Ni13Zr12Si11 (Pm, No. 6), (011) surface plane, non-spin-polarized / DFT (r2SCAN) / surface energy 2.2 J/m²